| formula | space group | system | theory | remark | result |
|---|---|---|---|---|---|
| hydroxylated α-Al2O3(0001), with 15.3 bridging OH per nm² | - | N atom (bonded to 2 C and In; accepting an H bond from O; one of 3 alike) of intact adsorbed In(NMe2)3, coverage 0.73 per nm² | r2SCAN ΔSCF on r2SCAN+rVV10 geometries | not checked against measurements | core-level N 1s binding-energy shift (relative to N bonded to 2 C and In in gaseous In(NMe2)3) -0.93 eV; initial-state part of the N 1s shift (relative to N bonded to 2 C and In in gaseous In(NMe2)3) -0.26 eV; final-state (screening) part of the N 1s shift (relative to N bonded to 2 C and In in gaseous In(NMe2)3) -0.67 eV |
| amorphous InGaO_x (In/Ga = 3/1) | - | In atom (bonded to 6 O; 2.64 Å from the defect) at interstitial H (charge -1; as a hydroxyl; nearest metals Ga at 2.3 Å, In at 2.6 Å, In at 2.8 Å, Ga at 3.0 Å and In at 3.3 Å) | DFT-r2SCAN | such values missed their lab check, which had only other elements; a learned potential made the glass; the structure isn't a minimum in HSE06; it may ionize in a larger cell; metals trap two of the electrons, and in HSE06 such forms are almost never as stable as charge +1; includes a lasting rearrangement of the glass | quadrupole coupling C_Q of ¹¹⁵In -220 MHz; field-gradient asymmetry η 0.62 |
| hydroxylated monoclinic HfO2(001), with 7.6 bridging OH per nm² | - | band of the antisymmetric Hf-O stretch of O bonded to three Hf (the 2nd highest in wavenumber of 3 such; one mode per cell) at the reacting site after the step O-H* + O-HfCl3* → (O)2HfCl2* + HCl (earlier: HfCl4 binds at O-H and loses Cl as HCl; one surface proton had also moved), 1.1 nm² cell | r2SCAN+rVV10 | the product may have lower forms | mean length of the stretching bonds 2.042 Å; Cartesian force constant between the bond's two atoms (along the bond) 10.9 eV/Å²; share of the named motion in the band 56 % |
| amorphous InGaO_x (In/Ga = 1/2) | - | In atom (bonded to 4 O; 3.12 Å from the defect) at interstitial H (charge -1; as H on metal; nearest metals In at 1.7 Å, In at 2.3 Å, Ga at 3.0 Å, In at 3.1 Å and Ga at 3.1 Å) | DFT-r2SCAN | such values missed their lab check, which had only other elements; a learned potential made the glass; usually not the lowest form at this charge | quadrupole coupling C_Q of ¹¹⁵In -295 MHz; field-gradient asymmetry η 0.82 |
| CuAu-I ordered In0.5Ga0.5As | - | vacancy on the arsenic sublattice complexed with a silicon-on-gallium substitution, In and Ga in alternate (001) planes (the real alloy is mostly random), charge 0, Cs symmetry, local vibrational mode: the 3rd highest of 3 | DFT-r2SCAN | may lie within the host's longitudinal optical band | share of the mode's kinetic energy (on the defect's Si) 0.60; share of the mode's kinetic energy (on an As 2.45 Å from the defect's Si) 0.10; share of the mode's kinetic energy (on an As 2.48 Å from the defect's Si, the higher in share of 2 such) 0.09; share of the mode's kinetic energy (on an As 2.48 Å from the defect's Si, the lower in share of 2 such) 0.09; angle of the motion from the c axis (for the defect's Si) 49 degrees |
| adsorbed CH3NH on Al-terminated NiAl(100) | - | - | optB88-vdW//rev-vdW-DF2 | the same calculation in rev-vdW-DF2 missed its lab check | formation energy (against CH4(g), NH3(g) and H2(g)) -0.88 eV |
| BN | F-43m | magnesium-on-boron substitution, charge +1, spin 1, about C3v symmetry, nucleus: N with 4 B at 1.55 to 1.57 Å, 2.37 Å from the atom with the most spin, mean of 6 alike | r2SCAN on HSE06 geometries | probably depends on the cell's size; in a test radical the isotropic part was over 25% off the all-electron value | isotropic ¹⁴N hyperfine coupling a 2.25 MHz; axial ¹⁴N hyperfine coupling b (A∥ = a + 2b) 1.52 MHz |
| SiH2Cl2 adsorbed on fluorinated anatase TiO2(001) with 4.7 terminal F per nm² | - | coverage 0.78 per nm², reacted: split into SiH2Cl (on O and Ti) and Cl (on Ti), 1 Si-Cl bond opened | r2SCAN+rVV10 | not checked against measurements; the real surface's reconstruction is left out; other products may be lower | reactive adsorption energy from the gas (negative if exothermic) -0.92 eV |
| clean Co(0001) | - | reaction ZnEt* → Zn* + Et* (further dissociation; following ZnEt2 → ZnEt* + Et*; the grafted Zn is bonded to three Co of the surface), 0.84 nm² surface cell | r2SCAN+rVV10 | - | zero-point correction to the activation barrier -0.06 eV; zero-point correction to the reaction energy -0.04 eV |
| InGaZnO4 quenched into the amorphous state at 3 K ps⁻¹ | - | In atom (with a share of the trapped electrons; neighbours O at 2.17, 2.19, 2.23, 2.38 and 2.50 Å; nearest metal In at 2.86 Å; 1.93 Å from the defect) at an O vacancy holding one H (charge -1; as H on metal; the missing O was bonded to 2 In and 1 Zn; nearest metals In at 1.8 Å, In at 1.9 Å, Zn at 2.2 Å, Ga at 3.3 Å and Zn at 3.5 Å) | DFT-r2SCAN | such values missed their lab check, which had only other elements; a learned potential made the glass; it may ionize in a larger cell; metals trap two of the electrons, and in HSE06 such forms are almost never as stable as charge +1 | quadrupole coupling C_Q of ¹¹⁵In -210 MHz; field-gradient asymmetry η 0.47 |
| a bilayer of ZrSSe (S-Zr-Se from the bottom) on ZrSSe (Se-Zr-S from the bottom) sliding from AcB CaB to AcB AbC stacking | - | sites lettered from the bottom, anions in capitals | rev-vdW-DF2 | not checked against measurements | lattice constant (fixed at the lone layer's) 3.713 Å; change in the electrostatic potential step (vacuum above minus below) 37.6 mV; switchable 2D polarization (half the magnitude of the change in the vertical dipole per area) 0.167 pC/m; 2D elastic constant C11 of one layer 71.9 N/m; 2D elastic constant C12 of one layer 14.2 N/m |
| amorphous InGa3Zn2O8 with an amorphous HfO2 overlayer | - | O atom (bonded to 1 Si at 1.62 Å, 1 Ga at 2.16 Å and 1 In at 2.18 Å; bonded to the added Si; 2.5 Å into the amorphous InGa3Zn2O8 from the interface) at Si on Ga's site with added H (charge +2; 1.8 Å into the amorphous InGa3Zn2O8 from the interface) in a stack | HSE06 ΔSCF | atoms' shifts narrowly missed their lab check; one small model of the interface; includes a wider rearrangement of the stack | core-level O 1s binding-energy shift (relative to the same atom without the defect) 1.21 eV |
| amorphous oxide with a metal composition of In:Ga:Zn = 2:3:1 | - | Zn atom (bonded to 4 O; 2.84 Å from the defect) at interstitial H (charge +1; as a hydroxyl; nearest metals Ga at 2.5 Å, Ga at 2.6 Å, Ga at 2.6 Å, Zn at 2.7 Å and In at 2.8 Å) | DFT-r2SCAN | not checked against measurements; a learned potential made the glass; without the cell's charged background, about 0.2 eV higher per unit of positive charge; with the core hole its sign may differ | initial-state Zn 1s binding-energy shift (relative to its element's mean in the defect-free film) 0.22 eV; initial-state Zn 1s binding-energy shift (relative to the same atom without the defect) 0.14 eV |
| gas-phase proton-transfer reaction Sn(CH3)F3 + HF → SnF4 + CH4 | - | - | CCSD(T)//ωB97X-D3(BJ) | the same calculation in ωB97M-V missed its lab check on activation energies; its basis overbinds saddles with such heavy atoms, so the barrier is probably too low | activation enthalpy at 298 K (from separated reactants, singlet path) 125.1 kJ/mol |
| amorphous oxide with a metal composition of In:Ga:Zn = 4:1:1 | - | O atom (bonded to 2 In and 1 Ga; 3.82 Å from the defect) at an O vacancy (charge +2; the missing O was bonded to 2 In and 1 Ga; nearest metals In at 2.0 Å, Ga at 2.1 Å, In at 2.7 Å, Zn at 3.1 Å and Ga at 3.1 Å) | DFT-r2SCAN | not checked against measurements; a learned potential made the glass; without the cell's charged background, about 0.2 eV higher per unit of positive charge; with the core hole its sign may differ | initial-state O 1s binding-energy shift (relative to its element's mean in the defect-free film) 0.37 eV; initial-state O 1s binding-energy shift (relative to the same atom without the defect) 0.55 eV |
| amorphous In-Ga-Zn oxide (In:Ga:Zn = 3:2:1) | - | In atom (bonded to 5 O at 2.04 to 2.33 Å), defect-free, quenched sample 8 | HSE06 on r2SCAN geometries | such values missed their lab check, which had only other elements; a learned potential made the glass | quadrupole coupling C_Q of ¹¹⁵In -344 MHz |
| zinc-blende GaP | - | hydrogen at an interstitial site complexed with a vacancy on the gallium sublattice, -2 charge state, C_3v configuration | HSE06 at r2SCAN's lattice | - | bond length H-P (at the defect, 64-site cell, one k-point) 1.417 Å |
| freestanding (011)-oriented ZrO2 thin film 8 cation layers thick, cut from the ferroelectric orthorhombic Pca2_1 phase | - | polarization along c, 2 OH⁻ adsorbed on the positive surface and 2 H⁺ on the negative surface per 38 Å² cell | r2SCAN+rVV10 | not checked against measurements; includes the effect of the field from its faces' net charge; it may have no barrier to the lower form; only metastable | energy above the lowest structure found for this film 6 meV per cation |
| bare Au(111) | - | ordered monolayer of the alkyne C14H26 (R-C≡CH → RCC* + ½ H2, R = dodecyl), 5.49 molecules per nm², 2 per cell | BEEF-vdW on rev-vdW-DF2 geometries | this kind of calculation missed its lab check; such changes were mostly too negative; without the herringbone reconstruction | change in work function on coating -2.05 eV |
| wurtzite AlN | - | vacancy on the aluminum sublattice complexed with a zinc-on-aluminum substitution, charge 0, spin 1, about Cs symmetry, nucleus: N with 3 Al at 1.88 to 1.90 Å, 3.55 Å from the atom with the most spin, mean of 2 alike | PBEsol on HSE06 geometries | the ground state is unsure; may be spin-contaminated | isotropic ¹⁴N hyperfine coupling a 9.60 MHz; axial ¹⁴N hyperfine coupling b (A∥ = a + 2b) 15.4 MHz; quadrupole coupling eQVzz/h of ¹⁴N 4.78 MHz; net spin on the atom (in its Voronoi cell) 0.694 electrons |
| amorphous InZnO_x (In/Zn = 2/1) | - | O atom (neighbours Zn at 2.06 Å (which has 4 O), In at 2.12 Å (5 O), In at 2.16 Å (5 O), In at 2.52 Å (6 O); 1.9 Å from the defect) at an O vacancy (charge +2; the missing O was bonded to 3 In; nearest metals In at 1.9 Å, In at 2.2 Å, In at 2.5 Å, In at 3.0 Å and In at 3.2 Å) | LAK on r2SCAN geometries | such values missed their lab check; a learned potential made the glass | quadrupole coupling C_Q of ¹⁷O -2.11 MHz; field-gradient asymmetry η 0.21 |
| single aluminum adatom on the fluorine-terminated (111) surface of silicon (one fluorine atom per top-layer atom) | - | - | rev-vdW-DF2 | the same calculation in r2SCAN+rVV10 missed its lab check on barriers; an idealized termination | hopping diffusion barrier in the easiest direction 0.022 eV |
| wurtzite BeO | P63mc | boron-on-beryllium substitution, total magnetic moment 0 μB for q = -3 and 1 μB for q = -4, metastable configuration at q = -4 | DD-r2SCAN | the same atoms are lower as another defect; an unsure charge correction | transition level above valence band (-3/-4) 10.39 eV; transition level below conduction band (-3/-4) 1.32 eV |
| IrAl intermetallic | Pm-3m | vacancy-assisted zinc migration, substituting for Al, as a complex with a vacant Al site | optB86b-vdW on r2SCAN geometries | the same calculation in r2SCAN missed its lab check; an upper bound | activation energy of diffusion at a fixed vacancy concentration 2.29 eV |
| V_N–2F complex near the Si2N2O/Si(001) interface | - | z = 0.2 Å into Si, with z = 0 at interface 1 | DFT-HSE06 | one site in one model; this method missed its lab check | isotropic Si-29 hyperfine coupling of the atom with the most spin (charge state 0) -353.6 MHz |
| Ge | Fd-3m | ordered Sn-for-Ge substitution (1 per 16 Ge sites), cell formula Ge15Sn, SG R3m, charge 0, tensile axis [111], other σij = 0 | DFT-PBEsol | not checked against measurements; earlier instabilities weren't tested | ideal tensile strength (first peak of the true stress) 12.6 GPa; engineering tensile strain at the peak stress 17.5 %; change in the ideal tensile strength from the pure host's -7.5 % |
| clean Ni(111) | - | surface Ni atom (bonded to 9 Ni, and to N of the adsorbate; 0.1 Å above the adsorbate-free surface's top heavy atom) beside the adsorbed product of the step NH3 → NH2* + H* (NH3 dissociates at a bond to H), adsorption density 1.20 nm⁻² | PBEsol ΔSCF on r2SCAN+rVV10 geometries | its calibration, in a metal, may not carry over; the product may have lower forms; about the mean of a spin-split line | core-level Ni 2p3/2 binding energy (from the Fermi level, calibrated to one measured line) 852.27 eV |
| amorphous oxide with a metal composition of In:Ga:Zn = 1:2:1 | - | O atom (bonded to 1 In, 1 Ga and 1 Zn; 3.10 Å from the defect) at an O vacancy holding one H (charge +1; as H on metal; the missing O was bonded to 2 In, 1 Ga and 1 Zn; nearest metals Zn at 2.0 Å, In at 2.2 Å, In at 2.3 Å, Ga at 2.5 Å and In at 3.3 Å) | HSE06 on r2SCAN geometries | such values missed their lab check; a learned potential made the glass | quadrupole coupling C_Q of ¹⁷O 2.76 MHz |
| clean Ru(0001) | - | band of the C-C stretch of CH bonded to two C and Ru (mixed with the bend of CH bonded to two C and Ru; the 4th highest in wavenumber of 4 such; one mode per cell) at the reacting site after the step C5H5* → C5H4* + H* (earlier: Cp is adsorbed alone), cell area 1.0 nm² | r2SCAN+rVV10 | not checked against measurements; the product may have lower forms | infrared intensity (per cell, field normal to the surface) 0.1 km/mol |
| α-AlF3(01-12) at its sixfold site | - | ligand transfer F* + SiHCl(CH3)2 → H* + SiFCl(CH3)2, which hands H to a top Al atom (originally bonded to 6 F), 1.92 nm² cell | transition-state theory on ωB97M-V//r2SCAN+rVV10 | r2SCAN+rVV10 missed its lab check on barriers; a higher saddle may lie on the way; a lower path may exist; the barrier may be largely the molecule's release from another site; the products lie above the transition state | log10 of the rate of crossing the barrier in s⁻¹ (from the gas at 1 Torr, per free site, 150 °C) -1.1; log10 of the rate of crossing the barrier in s⁻¹ (from the gas at 1 Torr, per free site, 250 °C) -1.0; log10 of the rate of crossing the barrier in s⁻¹ (from the gas at 1 Torr, per free site, 350 °C) -0.9; log10 of the rate constant of crossing the barrier in s⁻¹ (from the adsorbed state, 150 °C) -1.0; log10 of the rate constant of crossing the barrier in s⁻¹ (from the adsorbed state, 250 °C) 1.3; log10 of the rate constant of crossing the barrier in s⁻¹ (from the adsorbed state, 350 °C) 3.0 |
| short-circuited Co(0001)/wurtzite ZnO(0001)/Co(0001) capacitor | - | 8 cation planes thick, hcp Co strained to fit the film, abrupt single-domain model | r2SCAN+rVV10 | not checked against measurements | mean out-of-plane polar cation-anion offset in the bulk 0.63 Å |
| InAl3P4 | P-43m | interstitial Ag, an ordered alloy | DFT-r2SCAN | - | Bader charge of the Ag atom (defect charge +1) 0.07 e |